First-principles data

r2SCAN meta-GGA run on Ti3FeIrGa3 [P-6] finished: density = 8.333 g/cm³, mean distance to the nearest neighbour = 2.552 Å, lattice constant a = 6.840 Å, lattice constant c = 2.955 Å, mean distance from Ir to its 11 nearest neighbours = 2.705 Å, mean distance from Fe to its 11 nearest neighbours = 2.598 Å
r2SCAN meta-GGA run on VWGe4 [C2/m] finished: density = 9.847 g/cm³, mean distance to the nearest neighbour = 2.653 Å, lattice constant a = 8.814 Å, lattice constant b = 3.296 Å, lattice constant c = 6.574 Å, β of the conventional cell = 111.9 °
r²SCAN+rVV10 run on HfSe₂ [#186] finished: density = 7.282 g/cm³, mean distance to the nearest neighbour = 2.669 Å, lattice constant a = 3.754 Å, lattice constant c = 12.57 Å, mean distance from the Se site to its 3 nearest neighbours = 2.669 Å [experiment: HfSe2 (P-3m1): density 7.46 g/cm³]
r2SCAN meta-GGA run on Zr2PdSi2 [C2/m] finished: density = 6.746 g/cm³, mean distance to the nearest neighbour = 2.557 Å, mean distance from Pd to its 4 nearest neighbours = 2.435 Å